Simulation summary

pristine copper (111) substrate, Co atom (in C11H10Co2O5; bonded to 4 C, and to 3 Cu of the surface) of the adsorbed product of the step CCTBA → CO* + C11H10Co2O5* (CCTBA dissociates at its Co-C bond), coverage 1.14 per nm² by r2SCAN ΔSCF on r2SCAN+rVV10 geometries (remark: its lab check passed, but had no case like this; its calibration, in a metal, may not carry over; the product may have lower forms; less sure for a transition metal in a compound) → core-level Co 2p3/2 binding energy (from the Fermi level, calibrated to one measured line) 779.29 eV